Calculated properties

Task: estimate the HSE06+D3 result for chalcopyrite-type BeSiP2.
Answer: E_f -0.4 eV/atom

Q: What does HSE give for CdHgO2 [R-3m, no. 166]?
A: The E_f is -0.7 eV/atom.

Q: What does HSE give for CoRbO2 [I-42d, no. 122]?
A: The E_f is -1.4 eV/atom.

Task: estimate the r²SCAN+rVV10 result for Ni2TaSe2 [Pnma, no. 62].
Answer: E_f -0.6 eV/atom

Task: estimate the r²SCAN+rVV10 result for Cs16Cd8OTe15 [Pmn21].
Answer: E_f -1.1 eV/atom

Q: What does r²SCAN give for CsSc19C14 [I4/m]?
A: The E_f is -0.5 eV/atom.

Task: estimate the GGA-PBEsol result for TaNi2Si [P63/mmc, no. 194].
Answer: E_f -0.6 eV/atom

Q: What does r²SCAN give for ScLiTe2 [P-3m1, no. 164]?
A: The E_f is -1.4 eV/atom.

Q: What does r²SCAN+D4 give for LiGeSeS [P21/c]?
A: The E_f is -0.8 eV/atom.

Task: estimate the r²SCAN+rVV10 result for RhYO3 [Cmcm, no. 63].
Answer: E_f -2.5 eV/atom

Q: What does r²SCAN+rVV10 give for PtPdTe3 [P21/m, no. 11]?
A: The E_f is -0.4 eV/atom.

Q: What does r²SCAN give for SnSi2Se4S2 [Ibam, no. 72]?
A: The E_f is -0.5 eV/atom.